Calculated properties

Calculations on Ta2VO6 (space group C2/m) with HSE06 yield an electronic permittivity of 4.14, a refractive index of 2.03, a birefringence of 0.146, a reflectance below the gap of 0.116 and an electronic polarisability of 13.8 Å³ per formula unit. Calculations on orthoferrite YbFeO3 with HSE06 yield an electronic permittivity of 5.04, a refractive index of 2.25, a birefringence of 0.045, a reflectance below the gap of 0.147 and an electronic polarisability of 7.56 Å³ per formula unit. In experiments on YbFeO3 (Pnma), the size of the birefringence is 0.042 (orthorhombic perovskite, at 633 nm). With r2SCAN and r2SCAN+rVV10, we obtain for YAgP2Se6 (space group P-31c) an electronic permittivity of 6.84, an ionic permittivity of 4.41, a refractive index of 2.62, a birefringence of 0.451, a reflectance below the gap of 0.200 and an electronic polarisability of 40.2 Å³ per formula unit. Calculations on Y3BO6 (space group Cmc21) with r2SCAN yield an electronic permittivity of 3.76, an ionic permittivity of 10.6, a refractive index of 1.94, a birefringence of 0.036, a reflectance below the gap of 0.102 and an electronic polarisability of 13.9 Å³ per formula unit.